DFT results

[LDA on r2SCAN+rVV10 geometries] wurtzite Ga0.67Sc0.33N(0001) capacitor with short-circuited Ag(111) electrodes, tFE = 8 cation layers, ordered alloy (minority-cation zigzag chains), Ag (fcc) strained to the FE, abrupt interfaces, single domain (remark: the same calculation in r2SCAN+rVV10 missed its lab check; includes any change in the interface's bonding): Φn(P away from electrode) − Φn(P toward electrode) = 0.72 eV
[RPBE//rev-vdW-DF2] dissociation of adsorbed AlH(CH3)2 into adsorbed AlH(CH3) and CH3 on the Al/Sc-terminated Al3Sc(111) surface bearing 8.6 Cl atoms per nm², periodic surface cell of 1.16 square nanometres (remark: it binds differently on the clean surface): difference in gas-referenced transition-state energy between the covered and clean surfaces (covered − clean) = 1.75 eV
[DFT-r2SCAN] NbC in Fm-3m, Rh migration by the interstitial mechanism: Bader charge on Rh at the saddle point = -0.25 e, m_Rh at the TS = 0 μ_B, defect relaxation volume in the saddle-point configuration = 23.3 Å³, minimum Rh-C distance at the transition state = 1.93 Å, minimum Rh-Nb distance at the transition state = 2.12 Å
[HSE06 (partly with r2SCAN force constants) + T-matrix] wurtzite BeO in P63mc, Ga on Be's site, charge -1 (remark: not checked against measurements; the defect's scattering is probably a little low; a charged defect's resonance can depend on the cell's size): lowest resonance frequency of phonon scattering from scattering phase shifts, sharp and broad resonances alike = 3.2 THz
[HSE06-D3(BJ) on r2SCAN+rVV10 geometries] one Xe atom on free-standing monolayer h-BN with a 13-atom hole (the three rings about one B) whose 9 rim atoms each carry one H, in its physisorption well: calculated HOMO–LUMO gap at the Γ point in a periodic sheet of 92 atoms = 5.66 eV
[DFT-HSE06] wurtzite GaN in P63mc, Zn on Ga's site next to a vacancy of Ga, net spin 3 μB at charge -1 and 2 μB at charge -2 (remark: the spin is unsure; the pair isn't bound at some charges): ΔQ (-1/-2) = 1.69 amu^½ Å, largest atomic displacement between the -1 and -2 charge states = 0.12 Å
[HSE06 on r2SCAN+rVV10 geometries] Hf0.5Zr0.5O2 (orthorhombic, Pca21, polar) with 3.12% of the anions replaced by Se, zero external stress, single Hf16Zr16O62Se2 SQS cell, concerted ferroelectric switching by O migration across the cation layers via Pbcm (remark: not checked against measurements): ΔEsw (switching barrier) = 112.5 meV per formula unit
[ωB97M-V//ωB97X-D3(BJ)] prereaction complex for gas-phase formation of WO(CH3CH2O)Cl3 and HCl from WOCl4 and CH3CH2OH by protonolysis, singlet spin state (remark: not checked against measurements): relative enthalpy at 298 K (vs. separated reactants) = -78.9 kJ/mol